Computed values

r2SCAN predicts that ZnWMoO6 in P42nm has an elastic shear modulus of 104 GPa and a Young's modulus of 268 GPa.
Boltzmann equation in PET-OMat, on a structure that the potential relaxed and DFT didn't gives hexagonal gold vanadium sulfide (AuVS2) in #194 (temperature: 300) (remark: without scattering by spins) a Tr(κ_L)/3 at 300 K (BTE, ML interatomic potential) of 31.78 W m-1 K-1, a κ_L along the highest-κ_L direction (BTE, MLIP, 300 K) of 32.06 W m-1 K-1, a phonon thermal conductivity κ_ph in the direction where it is lowest, from the Boltzmann equation with an ML potential at 300 K of 31.65 W m-1 K-1, a κ_L anisotropy (max/min) at 300 K from the phonon BTE with an ML potential of 1.01, an isotropic average of κ_l at 300 K in the absence of isotopic disorder (MLFF-based Boltzmann transport calculation) of 31.95 W m-1 K-1 and a lattice thermal conductivity along the a axis at 300 K from the Boltzmann transport equation with a machine learning interatomic potential of 31.65 W m-1 K-1.
r2SCAN gives MgAl4S7 in F-43m an ε_∞ (r2SCAN) of 4.10.
DD-r2SCANH with spin-orbit coupling predicts that orthorhombic Li2GeSe3 in #44 has a theoretical VBM–CBM gap of 2.01 eV.